Computed values

When CdGa4Sb4Se [R3m] is calculated with r2SCAN+rVV10, the density is 5.59 g/cm³, the energy above competing phases is 7 meV/atom and the cohesive energy is 3.04 eV/atom.

We ran HSEsol on InGe₂₆Te₂₇ [Fm3̄m] (no spin) and found that its density is 6.45 g/cm³.

We ran r²SCAN on V₄Zn₃NdO₁₂ [Im3̄] and found that its density is 6.04 g/cm³, its energy above competing phases is 77 meV/atom and its states at Fermi level is 0.14 per eV per atom.

We ran r²SCAN on alpha-ZnK₂Br₄ and found that its density is 3.27 g/cm³, its energy above competing phases is -22 meV/atom and its cohesive energy is 2.83 eV/atom.

We ran r²SCAN on CuDySrSe₃ [Pnma] and found that its density is 6.23 g/cm³ and its energy above competing phases is -41 meV/atom.

When FeLiGe₂O₆ [C2/c] is calculated with r2SCAN+U, the density is 4.63 g/cm³ and the energy above competing phases is 13 meV/atom.

When W₇Sr₂₄TeO₄₈ [P1̄] is calculated with r2SCANh, the density is 6.25 g/cm³ and the energy above competing phases is -1 meV/atom.

We ran r²SCAN on InAgS₂ [Pna2₁] and found that its density is 4.83 g/cm³, its energy above competing phases is -31 meV/atom and its cohesive energy is 3.37 eV/atom. In the lab, InAgS2 (chalcopyrite, I-42d) shows a density of 5 g/cm³ (X-ray).

When Zr₃HfN₂ [Amm2] is calculated with r2SCAN+rVV10, the density is 8.39 g/cm³, the energy above competing phases is 3 meV/atom, the cohesive energy is 7.13 eV/atom and the states at Fermi level is 0.41 per eV per atom.

We ran r²SCAN on Al₂ZnS₄ [Fd3̄m] and found that its density is 3.27 g/cm³, its energy above competing phases is -27 meV/atom and its cohesive energy is 4.13 eV/atom. Experiment gives it a density of 3.3 g/cm³ (spinel).

When AlCdSbTe [Pmm2] (no spin) is calculated with r2SCAN+rVV10, the density is 5.09 g/cm³ and the cohesive energy is 2.96 eV/atom.

When FeSi₁₅C₈N₃₂ [P1] is calculated with r²SCAN, the density is 2.31 g/cm³, the energy above competing phases is 122 meV/atom and the cohesive energy is 5.85 eV/atom.

When PtLa₂BaO₅ [P4/mbm] is calculated with r²SCAN, the density is 8.08 g/cm³, the energy above competing phases is -41 meV/atom and the cohesive energy is 6.21 eV/atom.

We ran r²SCAN on SnPdCa [Pnma] and found that its density is 6.48 g/cm³, its energy above competing phases is -43 meV/atom, its cohesive energy is 3.98 eV/atom and its states at Fermi level is 0.38 per eV per atom.

We ran r²SCAN on ScIrO3 [Pnma] and found that its density is 9.01 g/cm³, its energy above competing phases is 164 meV/atom and its cohesive energy is 6.13 eV/atom.

When ZrSrSe₃ [Pnma] is calculated with r²SCAN, the density is 5.26 g/cm³, the energy above competing phases is 12 meV/atom and the cohesive energy is 4.90 eV/atom.

When SnCa₃Te₄ [Cmmm] is calculated with r2SCAN+rVV10, the density is 4.81 g/cm³, the energy above competing phases is 28 meV/atom and the cohesive energy is 3.99 eV/atom.

When Cd₁₁Hg₁₂BO₂₄ [C2/m] is calculated with r²SCAN, the density is 9.16 g/cm³, the energy above competing phases is 122 meV/atom, the cohesive energy is 2.72 eV/atom and the states at Fermi level is 0.05 per eV per atom.

We ran r²SCAN on BaAl2Si2 [Pnma] and found that its density is 3.51 g/cm³, its energy above competing phases is -88 meV/atom, its cohesive energy is 4.08 eV/atom and its states at Fermi level is 0.07 per eV per atom.

We ran r²SCAN on Ti₈Zr₈Sb₈O [Cm] (no spin) and found that its density is 7.00 g/cm³, its cohesive energy is 5.11 eV/atom and its states at Fermi level is 0.551 per eV per atom.

We ran r²SCAN on AlCu₄LaH [Pm] (no spin) and found that its density is 7.09 g/cm³, its cohesive energy is 3.90 eV/atom and its states at Fermi level is 0.432 per eV per atom.

We ran r²SCAN on Ge2TeSe [Cm] (no spin) and found that its density is 5.63 g/cm³ and its cohesive energy is 3.23 eV/atom.

When SnRbBr₃ [Pnma] is calculated with rev-vdW-DF2, the density is 4.30 g/cm³.

When Zr₇Hf [Immm] is calculated with r²SCAN, the density is 7.34 g/cm³, the energy above competing phases is 36 meV/atom, the cohesive energy is 5.75 eV/atom and the states at Fermi level is 1.01 per eV per atom.